Calculated properties

At the AM05 level, MgZn3STe3 [Amm2] (+1% [100] uniaxial strain) shows a calculated electronic band gap of 0.52 eV.